Formula, Space group, System, Functional, Remark, Result
Pd3Au, "Pm-3m, No. 221", on the lattice of Cu3Au, LDA, -, mean Fermi velocity 3.618 10⁵ m/s
Ni3Si, Pm-3m, -, LDA, -, mean Fermi velocity 1.641 10⁵ m/s
NiAl2, "P-3m1, No. 164", -0.8% uniaxial strain along [0001], optB88-vdW, doubtful, mean Fermi velocity 5.887 10⁵ m/s
L12 PdCu3, -, -, PBEsol, doubtful, mean Fermi velocity 6.187 10⁵ m/s
L12 PtNi3, "Pm-3m, No. 221", -, PBEsol, doubtful, mean Fermi velocity 2.278 10⁵ m/s
BaGd, "Pm-3m, No. 221", +1% biaxial strain in the (001) plane, r2SCAN, -, mean Fermi velocity 3.965 10⁵ m/s; largest spin moment on one atom 7.046 μB
simple cubic Sb, -, at 2 GPa, LDA+SOC, -, mean Fermi velocity 15.85 10⁵ m/s
MoAg, "Cmmm, No. 65", -, LAK, doubtful, mean Fermi velocity 5.273 10⁵ m/s
Tl2SbBi, "P4/mmm, No. 123", -, LDA, doubtful, mean Fermi velocity 6.157 10⁵ m/s
PbSn, "R-3m, No. 166", started as CuPt type, WC, doubtful, mean Fermi velocity 13.31 10⁵ m/s
InAlAs2, "P-6m2, No. 187", -, PW91, -, mean Fermi velocity 4.015 10⁵ m/s
RuRh, "R-3m, No. 166", -, revTPSS, -, mean Fermi velocity 6.178 10⁵ m/s
MnFeTe2, "P-3m1, No. 164", -1% uniaxial strain along [0001], PBE, -, mean Fermi velocity 3.693 10⁵ m/s; largest spin moment on one atom 3.498 μB
InAuSb2, "C2/m, No. 12", -, r2SCAN, doubtful, mean Fermi velocity 8.725 10⁵ m/s
ε-TiH2, -, -, r2SCAN, doubtful, mean Fermi velocity 2.656 10⁵ m/s
Mn2STe, "P3m1, No. 156", on the lattice of Cd2STe, PW91, -, mean Fermi velocity 1.411 10⁵ m/s; largest spin moment on one atom 4.367 μB
L10 NiCu, -, -2.4% biaxial strain in the (001) plane, r2SCAN, -, "mean Fermi velocity 3.448 10⁵ m/s; energy relative to the unstrained cell 8.270 meV/atom; mean in-plane stress, positive in tension -5.798 GPa"
Heusler FeCo2Ge, "Fm-3m, No. 225", -, PBE, -, mean Fermi velocity 2.697 10⁵ m/s; largest spin moment on one atom 2.802 μB
AgSb3, "Pm-3m, No. 221", -, r2SCAN, doubtful, mean Fermi velocity 7.670 10⁵ m/s
L12 Au3Ni, -, at 2 GPa, r2SCAN, -, mean Fermi velocity 5.044 10⁵ m/s
TaNbC2, "P4/mmm, No. 123", on the lattice of TaNbN2, PBEsol, -, mean Fermi velocity 8.910 10⁵ m/s
Ge, P63/mmc, -, AM05, doubtful, mean Fermi velocity 12.62 10⁵ m/s
α-NiS, "P6_3/mmc, No. 194", +2.4% biaxial strain in the (11-20) plane, PBE, doubtful, mean Fermi velocity 3.290 10⁵ m/s
TaSn, "P-3m1, No. 164", -, r2SCAN+rVV10, -, mean Fermi velocity 4.969 10⁵ m/s